[r2SCAN] SrCuSb (P6_3/mmc): formation energy = -0.83 eV/atom
[r2SCAN] Na2Sc2B2TeO10 (P21/c): formation energy = -2.58 eV/atom
[r2SCAN] Ti4MoGe3 (I4/mcm): formation energy = -0.66 eV/atom
[r2SCAN] Fe8Al (I4/mmm): formation energy = -0.06 eV/atom
[r²SCAN+rVV10] arsenopyrite-type rhodium diantimonide: formation energy = -0.50 eV/atom
[r2SCAN] Nd5Pt2Bi (I4/mcm): formation energy = -0.97 eV/atom
[r²SCAN+rVV10] ScIBr2 (C2/m): formation energy = -1.78 eV/atom
[r²SCAN+rVV10] MgCd24Be7Se32 (P-43m): formation energy = -0.76 eV/atom
[r²SCAN+rVV10] dipotassium monosulfide (P6_3/mmc): formation energy = -1.23 eV/atom; vs expt.: K2S (Fm-3m): formation enthalpy = -365 kJ/mol (298 K)
[r2SCAN] HfOS (P213): formation energy = -2.81 eV/atom
[rev-vdW-DF2] DyHCl2 (P6_3/mmc): formation energy = -1.95 eV/atom
[r²SCAN+rVV10] rock-salt ZrN (Fm-3m): formation energy = -2.02 eV/atom; vs expt.: formation enthalpy = -87 kcal/mol (298 K)
[r2SCAN] Co3GaPb2 (P6/mmm): formation energy = 0.26 eV/atom
[PBE0] Ba15YbO4F24 (Cm): formation energy = -3.77 eV/atom
[r²SCAN+rVV10] InZr2S4 (Cm): formation energy = -1.51 eV/atom
[r2SCAN] NbRh3 (Pm-3m): formation energy = -0.57 eV/atom